Formula & Method & Shortest Rh-Rh distance [Å] \\
\hline
Σ19 (532)[-111] symmetric tilt grain boundary in fcc Rh & r2SCAN & 2.48 \\